{"compound": "gas-phase ligand exchange between TaF₅ and SiH₂Cl₂ to form TaHF₄ and SiHCl₂F", "method": "transition-state theory with Eckart tunneling on PBE0-D3(BJ)//ωB97X-D3(BJ)", "remark": "not checked against measurements", "log10(k∞/cm³ molecule⁻¹ s⁻¹) at 100 °C": -23.7, "log10(k∞/cm³ molecule⁻¹ s⁻¹) at 200 °C": -21.8, "log10(k∞/cm³ molecule⁻¹ s⁻¹) at 300 °C": -20.6, "log10(k∞/cm³ molecule⁻¹ s⁻¹) at 400 °C": -19.7}
{"compound": "gas-phase oxidative addition Pt(CH3)2(cod) + H2O → PtH(CH3)2(cod)(OH)", "system": "cod: 1,5-cyclooctadiene", "method": "transition-state theory with Eckart tunneling on PBE0-D3(BJ)//ωB97X-D3(BJ)", "remark": "the same calculation in ωB97M-V missed its lab check on rates; may be far slower at low pressure", "log10(k∞/cm³ molecule⁻¹ s⁻¹) at 100 °C": -40.8, "log10(k∞/cm³ molecule⁻¹ s⁻¹) at 200 °C": -35.0, "log10(k∞/cm³ molecule⁻¹ s⁻¹) at 300 °C": -31.2, "log10(k∞/cm³ molecule⁻¹ s⁻¹) at 400 °C": -28.5}
{"compound": "vapor-phase reaction of the trimethylenemethane complex Ru(TMM)(CO)₂ with N₂H₄ yielding Ru(NH₂)₂(TMM)(CO)₂", "system": "tmm: trimethylenemethane", "method": "transition-state theory with Eckart tunneling on PW6B95-D3(BJ)//ωB97X-D3(BJ)", "remark": "the same calculation in ωB97M-V missed its lab check on rates; spin-contaminated; needs a change of spin, so may be far slower; may be far slower at low pressure; the pair may be trapped as a complex", "log10 of the high-pressure-limit rate constant (cm³ molecule⁻¹ s⁻¹) for the singlet pathway at 100 °C": -39.0, "log10 of the high-pressure-limit rate constant (cm³ molecule⁻¹ s⁻¹) for the singlet pathway at 200 °C": -33.8, "log10 of the high-pressure-limit rate constant (cm³ molecule⁻¹ s⁻¹) for the singlet pathway at 300 °C": -30.4, "log10 of the high-pressure-limit rate constant (cm³ molecule⁻¹ s⁻¹) for the singlet pathway at 400 °C": -27.9}
{"compound": "the gas-phase silylation WCl5 + SiHCl3 → W(SiCl3)Cl4 + HCl", "method": "transition-state theory with Eckart tunneling on ωB97M-V//ωB97X-D3(BJ) (ωB97X-V for some structures)", "remark": "not checked against measurements; strong spin-orbit coupling is left out", "log10(k∞/cm³ molecule⁻¹ s⁻¹) at 100 °C": -33.7, "log10(k∞/cm³ molecule⁻¹ s⁻¹) at 200 °C": -29.6, "log10(k∞/cm³ molecule⁻¹ s⁻¹) at 300 °C": -26.9, "log10(k∞/cm³ molecule⁻¹ s⁻¹) at 400 °C": -25.0}
{"compound": "gas-phase reaction MoO₂I₂ + CH₃OH → MoO₂(CH₃O)I + HI", "method": "transition-state theory with Eckart tunneling on ωB97M-V//ωB97X-D3(BJ)", "remark": "this method missed its lab check on rates", "log10(k∞/cm³ molecule⁻¹ s⁻¹) at 100 °C": -20.0, "log10(k∞/cm³ molecule⁻¹ s⁻¹) at 200 °C": -18.8, "log10(k∞/cm³ molecule⁻¹ s⁻¹) at 300 °C": -18.0, "log10(k∞/cm³ molecule⁻¹ s⁻¹) at 400 °C": -17.4}
{"compound": "gas-phase reaction InF₃ + HCOOH → In(HCOO)F₂ + HF", "method": "transition-state theory with Eckart tunneling on ωB97M-V//ωB97X-D3(BJ)", "remark": "this method missed its lab check on rates; in ωB97M-V at 300 °C it's limited by collisions, so only an upper bound; overstated, as the saddle lies below the reactants", "log10(k∞/cm³ molecule⁻¹ s⁻¹) at 100 °C": -9.4, "log10(k∞/cm³ molecule⁻¹ s⁻¹) at 200 °C": -9.4, "log10(k∞/cm³ molecule⁻¹ s⁻¹) at 300 °C": -9.3, "log10(k∞/cm³ molecule⁻¹ s⁻¹) at 400 °C": -9.3}
{"compound": "the gas-phase oxidative addition Rh(acac) + CH4 → RhH(acac)(CH3)", "system": "acac: acetylacetonate", "method": "transition-state theory with Eckart tunneling on PW6B95-D3(BJ)//ωB97X-D3(BJ)", "remark": "the same calculation in ωB97M-V missed its lab check on rates; a ground state's spin is unsure; needs a change of spin, so may be far slower; overstated, as the saddle lies below the reactants; may be far slower at low pressure", "log10 of the high-pressure-limit rate constant (cm³ molecule⁻¹ s⁻¹) for the singlet pathway at 100 °C": -11.8, "log10 of the high-pressure-limit rate constant (cm³ molecule⁻¹ s⁻¹) for the singlet pathway at 200 °C": -12.1, "log10 of the high-pressure-limit rate constant (cm³ molecule⁻¹ s⁻¹) for the singlet pathway at 300 °C": -12.3, "log10 of the high-pressure-limit rate constant (cm³ molecule⁻¹ s⁻¹) for the singlet pathway at 400 °C": -12.4}
{"compound": "gas-phase reaction HN(CH3)2 + cyclo[OSiH2OSiH2OSiH2] → CH3N(CH3)SiH2OSiH2OSiH2OH", "system": "second reactant: a molecular model of a siloxane ring of three Si; surface modeled: silica", "method": "transition-state theory with Eckart tunneling on PBE0-D3(BJ)//ωB97X-D3(BJ)", "remark": "not checked against measurements", "log10(k∞/cm³ molecule⁻¹ s⁻¹) at 100 °C": -25.4, "log10(k∞/cm³ molecule⁻¹ s⁻¹) at 200 °C": -23.0, "log10(k∞/cm³ molecule⁻¹ s⁻¹) at 300 °C": -21.5, "log10(k∞/cm³ molecule⁻¹ s⁻¹) at 400 °C": -20.4}
{"compound": "the gas-phase protolysis AlF3 + HI → AlF2I + HF", "method": "transition-state theory with Eckart tunneling on CCSD(T)//ωB97X-D3(BJ)", "remark": "the same calculation in ωB97M-V missed its lab check on rates; overstated, as the saddle lies below the reactants; its basis overbinds saddles with such heavy atoms, so the barrier is probably too low", "log10(k∞/cm³ molecule⁻¹ s⁻¹) at 100 °C": -14.3, "log10(k∞/cm³ molecule⁻¹ s⁻¹) at 200 °C": -13.4, "log10(k∞/cm³ molecule⁻¹ s⁻¹) at 300 °C": -13.1, "log10(k∞/cm³ molecule⁻¹ s⁻¹) at 400 °C": -12.9}
{"compound": "gas-phase ligand exchange between BCl₃ and SiH₂I₂ to form BCl₂I and SiH₂ClI", "method": "transition-state theory with Eckart tunneling on PBE0-D3(BJ)//ωB97X-D3(BJ)", "remark": "not checked against measurements", "log10(k∞/cm³ molecule⁻¹ s⁻¹) at 100 °C": -30.5, "log10(k∞/cm³ molecule⁻¹ s⁻¹) at 200 °C": -27.2, "log10(k∞/cm³ molecule⁻¹ s⁻¹) at 300 °C": -25.0, "log10(k∞/cm³ molecule⁻¹ s⁻¹) at 400 °C": -23.4}
{"compound": "the gas-phase oxidative addition Rh(MeCp) + Si2H6 → Rh(MeCp)(SiH3)2", "method": "transition-state theory with Eckart tunneling on ωB97M-V//ωB97X-D3(BJ)", "remark": "this method missed its lab check on rates; in ωB97M-V at 300 °C it's limited by collisions, so only an upper bound; needs a change of spin, so may be far slower; overstated, as the saddle lies below the reactants; may be far slower at low pressure; a path in another spin may be far faster", "log10 of the high-pressure rate constant k∞ (cm³ molecule⁻¹ s⁻¹) on the triplet potential energy surface at T = 100 °C": -9.5, "log10 of the high-pressure rate constant k∞ (cm³ molecule⁻¹ s⁻¹) on the triplet potential energy surface at T = 200 °C": -9.4, "log10 of the high-pressure rate constant k∞ (cm³ molecule⁻¹ s⁻¹) on the triplet potential energy surface at T = 300 °C": -9.4, "log10 of the high-pressure rate constant k∞ (cm³ molecule⁻¹ s⁻¹) on the triplet potential energy surface at T = 400 °C": -9.4}
{"compound": "gas-phase ligand exchange between HfF₄ and Si₂H₆ to form HfHF₃ and SiH₃SiH₂F", "method": "transition-state theory with Eckart tunneling on PBE0-D3(BJ)//ωB97X-D3(BJ)", "remark": "not checked against measurements", "log10(k∞/cm³ molecule⁻¹ s⁻¹) at 100 °C": -27.0, "log10(k∞/cm³ molecule⁻¹ s⁻¹) at 200 °C": -24.2, "log10(k∞/cm³ molecule⁻¹ s⁻¹) at 300 °C": -22.5, "log10(k∞/cm³ molecule⁻¹ s⁻¹) at 400 °C": -21.2}
{"compound": "gas-phase reaction MoO2Br2 + Si(OCH3)(OSiH3)3 → MoO2(CH3O)Br + SiBr(OSiH3)3", "system": "second reactant: a molecular model of a methoxy group; surface modeled: silica", "method": "transition-state theory with Eckart tunneling on PW6B95-D3(BJ)//ωB97X-D3(BJ)", "remark": "not checked against measurements; part of the path wasn't followed, so the barrier may be higher", "log10(k∞/cm³ molecule⁻¹ s⁻¹) at 100 °C": -27.4, "log10(k∞/cm³ molecule⁻¹ s⁻¹) at 200 °C": -25.3, "log10(k∞/cm³ molecule⁻¹ s⁻¹) at 300 °C": -23.8, "log10(k∞/cm³ molecule⁻¹ s⁻¹) at 400 °C": -22.8}
{"compound": "gas-phase ligand exchange between TiCl₄ and SiH(CH₃)₃ to form TiHCl₃ and SiCl(CH₃)₃", "method": "transition-state theory with Eckart tunneling on CCSD(T)//ωB97X-D3(BJ)", "remark": "not checked against measurements; its basis overbinds saddles with such heavy atoms, so the barrier is probably too low", "log10(k∞/cm³ molecule⁻¹ s⁻¹) at 100 °C": -28.6, "log10(k∞/cm³ molecule⁻¹ s⁻¹) at 200 °C": -25.5, "log10(k∞/cm³ molecule⁻¹ s⁻¹) at 300 °C": -23.5, "log10(k∞/cm³ molecule⁻¹ s⁻¹) at 400 °C": -22.1}
{"compound": "gas-phase reaction RhCl(PF₃)₂ + N₂H₄ → Rh(NH₂NH)(PF₃)₂ + HCl", "method": "transition-state theory with Eckart tunneling on r2SCAN-D4//ωB97X-D3(BJ)", "remark": "the same calculation in ωB97M-V missed its lab check on rates; overstated, as the saddle lies below the reactants; the pair may be trapped as a complex", "log10(k∞/cm³ molecule⁻¹ s⁻¹) at 100 °C": -9.4, "log10(k∞/cm³ molecule⁻¹ s⁻¹) at 200 °C": -9.6, "log10(k∞/cm³ molecule⁻¹ s⁻¹) at 300 °C": -10.4, "log10(k∞/cm³ molecule⁻¹ s⁻¹) at 400 °C": -11.1}
{"compound": "gas-phase reaction MoCl5 + Si(NH2)4 → Mo(NH2)Cl4 + SiCl(NH2)3", "system": "second reactant: a molecular model of an amino group; surface modeled: silicon nitride", "method": "transition-state theory with Eckart tunneling on ωB97M-V//ωB97X-D3(BJ)", "remark": "not checked against measurements; a lower saddle may exist; overstated, as the saddle lies below the reactants", "log10(k∞/cm³ molecule⁻¹ s⁻¹) at 100 °C": -15.8, "log10(k∞/cm³ molecule⁻¹ s⁻¹) at 200 °C": -15.8, "log10(k∞/cm³ molecule⁻¹ s⁻¹) at 300 °C": -15.9, "log10(k∞/cm³ molecule⁻¹ s⁻¹) at 400 °C": -15.9}